| Crystal | Symmetry | Case | Functional | Volume [Å³/atom] |
|---|---|---|---|---|
| Ba₂BiNbO₆ | R3̄, No. 148 | - | MACE-MPA-0 (machine-learned potential) | 16 |
| ordered Si₀.₅Ge₀.₅SSe | P2₁, No. 4 | - | PET-OMAD-S+D3(BJ) (machine-learned potential) | 23 |
| Ba2SrMg2As4 | C2/m | - | GAM | 30 |
| KRbS₅ | Cm, No. 8 | external pressure of 3 GPa | DFT (PBEsol) | 24 |